{"formula": "LaSc3Al8", "sg": "P3m1, trigonal", "case": "neutral aluminum vacancy (next to 6 Al, 2 La and 4 Sc), 36 atoms/cell", "xc": "TASK", "electronic DOS in a window of about ±0.4 eV centered on the Fermi energy [states/eV per atom]": 0.517}
{"formula": "V10Ge7", "sg": "P-31m, trigonal", "xc": "vdW-DF-cx", "electronic DOS in a window of about ±0.4 eV centered on the Fermi energy [states/eV per atom]": 0.813}
{"formula": "Ti2InS", "sg": "R-3m", "case": "Br substituting for S, 25% Br", "xc": "r²SCAN", "electronic DOS in a window of about ±0.4 eV centered on the Fermi energy [states/eV per atom]": 0.829}
{"formula": "InGa2", "sg": "Fd-3m", "xc": "vdW-DF3-opt2", "remark": "doubtful", "electronic DOS in a window of about ±0.4 eV centered on the Fermi energy [states/eV per atom]": 0.469}
{"formula": "Sn2Mo2S7Te", "sg": "Cm, monoclinic", "case": "tungsten atom occupying a molybdenum lattice site, substitution level 1/6", "xc": "r2SCAN+D3(BJ)", "electronic DOS in a window of about ±0.4 eV centered on the Fermi energy [states/eV per atom]": 0.368}
{"formula": "Ti4Rh5Cu", "sg": "P4/mmm", "case": "neutral Cu vacancy, 40-atom cell", "xc": "HSE06", "electronic DOS in a window of about ±0.4 eV centered on the Fermi energy [states/eV per atom]": 0.576}
{"formula": "Li2ScMnSe4", "sg": "P2/m, monoclinic", "case": "bismuth atom occupying a selenium lattice site (next to 3 Li, 2 Mn and 1 Sc), substitution level 1/16", "xc": "BEEF-vdW", "electronic DOS in a window of about ±0.4 eV centered on the Fermi energy [states/eV per atom]": 0.225, "spin polarization near the Fermi level [%]": 65.65, "total magnetization of the cell [Bohr magnetons]": 15.03, "maximum atom-resolved spin moment [Bohr magnetons]": 3.998}
{"formula": "LaSc2Rh9", "sg": "C2/m, monoclinic", "case": "cobalt atom occupying a rhodium lattice site (12-fold site), substitution level 1/27", "xc": "r²SCAN", "electronic DOS in a window of about ±0.4 eV centered on the Fermi energy [states/eV per atom]": 0.894, "spin polarization near the Fermi level [%]": -4.01, "total magnetization of the cell [Bohr magnetons]": 2.228, "maximum atom-resolved spin moment [Bohr magnetons]": 1.819}
{"formula": "Ti4Al3", "sg": "Cmmm, orthorhombic", "case": "neutral titanium vacancy (15-fold site), 28 atoms/cell", "xc": "WC", "electronic DOS in a window of about ±0.4 eV centered on the Fermi energy [states/eV per atom]": 0.810}
{"formula": "Mg2PdBi", "sg": "P4/mmm, tetragonal", "xc": "MS-B86bl", "electronic DOS in a window of about ±0.4 eV centered on the Fermi energy [states/eV per atom]": 0.351}
{"formula": "Zr3TaC2N2", "sg": "R-3m", "case": "neutral N-on-C antisite, 32-atom cell", "xc": "r2SCAN-L", "electronic DOS in a window of about ±0.4 eV centered on the Fermi energy [states/eV per atom]": 0.306}
{"formula": "Mg2FePd9", "sg": "P4/mmm, tetragonal", "case": "neutral magnesium on the palladium site (site 3 of 4), 48 atoms/cell", "xc": "PBEsol", "electronic DOS in a window of about ±0.4 eV centered on the Fermi energy [states/eV per atom]": 0.809, "spin polarization near the Fermi level [%]": -12.37, "maximum atom-resolved spin moment [Bohr magnetons]": 3.224}